Calculated properties

* trigonal Al3Ni2 in P-3m1, Os diffusing by the vacancy mechanism, substituting for Al, as a complex with a vacant Al site: optB86b-vdW on r2SCAN geometries (remark: the same calculation in r2SCAN missed its lab check) extrinsic diffusion activation energy (fixed vacancy concentration) 1.10 eV
* hexagonal NbSi2 in P6222, Al diffusing by the vacancy mechanism, substituting for Si, as a complex with a vacant Si site: RPBE on r2SCAN geometries (remark: the same calculation in r2SCAN missed its lab check) extrinsic diffusion activation energy (fixed vacancy concentration) 0.76 eV